the reaction 4 Ti(CH3)Cl3(g) + 3/2 (CH3)2NNH2(g) → TiN(s) + 3 TiCl4(g) + 1/2 HN(CH3)2(g) + CH3NCH2(g) + 2 CH3(g) + 2 CH4(g) + 1/2 NH3(g); r²SCAN+rVV10//rev-vdW-DF2 (remark: this method missed its lab check, putting depositions too far uphill); electronic reaction energy -1.98 eV; reaction free energy with each gas at 1 bar (200 °C) -4.15 eV; reaction free energy with each gas at 1 bar (300 °C) -4.54 eV; reaction free energy with each gas at 1 bar (400 °C) -4.93 eV
the reaction W(CO)6(g) + 6 O3(g) → W(s) + 6 CO2(g) + 6 O2(g); r²SCAN+rVV10//rev-vdW-DF2 (remark: this method missed its lab check, putting depositions too far uphill); electronic reaction energy -25.12 eV; reaction free energy with each gas at 1 bar (200 °C) -27.92 eV; reaction free energy with each gas at 1 bar (300 °C) -28.53 eV; reaction free energy with each gas at 1 bar (400 °C) -29.13 eV
reaction Ni(dmap)2(g) + 2 SiH3N(CH3)2(g) → NiSi2(s) + Hdmap(g) + CH3N(CH3)CH2C(CH3)O(g) + 2 HN(CH3)2(g) + 2 H2(g), Hdmap: 1-dimethylamino-2-propanol, dmap: 1-dimethylamino-2-propoxide; optB88-vdW//rev-vdW-DF2 (remark: this method missed its lab check, putting depositions too far uphill); electronic reaction energy -0.24 eV; reaction free energy with each gas at 1 bar (200 °C) -2.46 eV; reaction free energy with each gas at 1 bar (300 °C) -2.91 eV; reaction free energy with each gas at 1 bar (400 °C) -3.36 eV
reaction MoF6(g) + 7/2 SiH2I2(g) → MoSi2(s) + 3/2 SiF4(g) + 7 HI(g); rev-vdW-DF2 (remark: this method missed its lab check, putting depositions too far uphill); electronic reaction energy -3.43 eV; reaction free energy with each gas at 1 bar (200 °C) -5.83 eV; reaction free energy with each gas at 1 bar (300 °C) -6.27 eV; reaction free energy with each gas at 1 bar (400 °C) -6.72 eV
reaction Ir(C2H4)2(acac)(g) + N2H4(g) → Ir(s) + 5/2 C2H4(g) + 2 HCN(g) + 2 CO(g) + 7/2 H2(g), acac: acetylacetonate; r²SCAN+rVV10//rev-vdW-DF2 (remark: this method missed its lab check, putting depositions too far uphill); electronic reaction energy 6.18 eV; reaction free energy with each gas at 1 bar (200 °C) -0.58 eV; reaction free energy with each gas at 1 bar (300 °C) -1.74 eV; reaction free energy with each gas at 1 bar (400 °C) -2.90 eV
reaction 2 Mo(C6H6)2(g) + (CH3)3CNH2(g) → Mo2N(s) + 5/2 C6H6(g) + CH3C(CH2)CH3(g) + 3 CH2CCH2(g); RPBE//rev-vdW-DF2 (remark: this method missed its lab check, putting depositions too far uphill); electronic reaction energy 1.09 eV; reaction free energy with each gas at 1 bar (200 °C) -2.46 eV; reaction free energy with each gas at 1 bar (300 °C) -3.12 eV; reaction free energy with each gas at 1 bar (400 °C) -3.78 eV
overall reaction 5 Ti[N(CH3)2]4(g) + 3 Si2H6(g) → Ti5Si3(s) + 20 CH3NCH2(g) + 13 H2(g) + 3 SiH4(g); rev-vdW-DF2 (remark: this method missed its lab check, putting depositions too far uphill); electronic reaction energy 25.96 eV; reaction free energy with each gas at 1 bar (200 °C) 4.25 eV; reaction free energy with each gas at 1 bar (300 °C) 0.46 eV; reaction free energy with each gas at 1 bar (400 °C) -3.35 eV
the reaction ZrF4(g) + 4 SiH2Cl2(g) → ZrSi2(s) + 2 SiF2(g) + 8 HCl(g); r²SCAN+rVV10//rev-vdW-DF2 (remark: this method missed its lab check, putting depositions too far uphill); electronic reaction energy 9.12 eV; reaction free energy with each gas at 1 bar (200 °C) 5.89 eV; reaction free energy with each gas at 1 bar (300 °C) 5.26 eV; reaction free energy with each gas at 1 bar (400 °C) 4.63 eV
the reaction Rh(hfac)(CO)2(g) + 5/2 O2(g) → Rh(s) + 5/2 CF2O(g) + 2 CO2(g) + 5/2 CO(g) + HF(g), hfac: hexafluoroacetylacetonate; r²SCAN+rVV10//rev-vdW-DF2 (remark: this method missed its lab check, putting depositions too far uphill); electronic reaction energy -8.00 eV; reaction free energy with each gas at 1 bar (200 °C) -11.54 eV; reaction free energy with each gas at 1 bar (300 °C) -12.22 eV; reaction free energy with each gas at 1 bar (400 °C) -12.90 eV
the reaction Ni(CH2CHCH2)2(g) + 11 AlH(CH3)2(g) → NiAl3(s) + 2 Al(CH2CHCH2)(CH3)2(g) + 6 Al(CH3)3(g) + 11/2 H2(g); rev-vdW-DF2 (remark: this method missed its lab check, putting depositions too far uphill); electronic reaction energy -7.41 eV; reaction free energy with each gas at 1 bar (200 °C) -6.87 eV; reaction free energy with each gas at 1 bar (300 °C) -6.82 eV; reaction free energy with each gas at 1 bar (400 °C) -6.77 eV
reaction Cu(hfac)(cod)(g) + 2 Al(C2H5)3(g) → CuAl2(s) + cod(g) + 3/5 CHCCHCCF2(g) + 6 C2H4(g) + 2 CO(g) + 1/2 H2(g) + 24/5 HF(g), cod: 1,5-cyclooctadiene, hfac: hexafluoroacetylacetonate; r²SCAN+rVV10//rev-vdW-DF2 (remark: this method missed its lab check, putting depositions too far uphill); electronic reaction energy 8.47 eV; reaction free energy with each gas at 1 bar (200 °C) -0.74 eV; reaction free energy with each gas at 1 bar (300 °C) -2.48 eV; reaction free energy with each gas at 1 bar (400 °C) -4.20 eV
reaction 6 AlH3(N(CH3)3)(g) + 1/3 Ru3(CO)12(g) → RuAl6(s) + 6 N(CH3)3(g) + 4 CO(g) + 9 H2(g); RPBE//rev-vdW-DF2 (remark: this method missed its lab check, putting depositions too far uphill); electronic reaction energy -0.71 eV; reaction free energy with each gas at 1 bar (200 °C) -8.91 eV; reaction free energy with each gas at 1 bar (300 °C) -10.48 eV; reaction free energy with each gas at 1 bar (400 °C) -12.07 eV
reaction 1/2 [NiCl2]2(g) + 1/3 B2H6(g) → Ni(s) + 2/3 BCl3(g) + H2(g); optB88-vdW//rev-vdW-DF2 (remark: this method missed its lab check, putting depositions too far uphill); electronic reaction energy -1.72 eV; reaction free energy with each gas at 1 bar (200 °C) -2.11 eV; reaction free energy with each gas at 1 bar (300 °C) -2.16 eV; reaction free energy with each gas at 1 bar (400 °C) -2.22 eV
reaction Pt(CH3)2(cod)(g) + 10 NH3(g) → Pt(s) + 10 HCN(g) + 19 H2(g), cod: 1,5-cyclooctadiene; r²SCAN+rVV10//rev-vdW-DF2 (remark: this method missed its lab check, putting depositions too far uphill); electronic reaction energy 24.82 eV; reaction free energy with each gas at 1 bar (200 °C) 9.03 eV; reaction free energy with each gas at 1 bar (300 °C) 6.63 eV; reaction free energy with each gas at 1 bar (400 °C) 4.18 eV
the reaction RuCp2(g) + 25/3 O3(g) → Ru(s) + 10 CO2(g) + 5 H2O(g); r²SCAN+rVV10//rev-vdW-DF2 (remark: this method missed its lab check, putting depositions too far uphill); electronic reaction energy -67.23 eV; reaction free energy with each gas at 1 bar (200 °C) -70.62 eV; reaction free energy with each gas at 1 bar (300 °C) -71.42 eV; reaction free energy with each gas at 1 bar (400 °C) -72.20 eV
reaction Mo(acac)3(g) + 3 BH3(g) → Mo(s) + 3 BH2OC(CH3)(CHC(CH3)(O))(g) + 3/2 H2(g), acac: acetylacetonate; rev-vdW-DF2 (remark: this method missed its lab check, putting depositions too far uphill); electronic reaction energy -4.88 eV; reaction free energy with each gas at 1 bar (200 °C) -4.98 eV; reaction free energy with each gas at 1 bar (300 °C) -5.02 eV; reaction free energy with each gas at 1 bar (400 °C) -5.05 eV